amorphous form of InGaZnO4, O atom (bonded to 2 In and 1 Ga; 3.60 Å from the defect) at interstitial H (charge -1; as H on metal; nearest metals Zn at 1.7 Å, In at 2.1 Å, Zn at 2.9 Å, Ga at 3.0 Å and In at 3.2 Å) / HSE06 on r2SCAN geometries (remark: such values missed their lab check; a learned potential made the glass; usually not the lowest form at this charge; includes a lasting rearrangement of the glass) / nuclear quadrupole coupling constant C_Q of ¹⁷O 4.78 MHz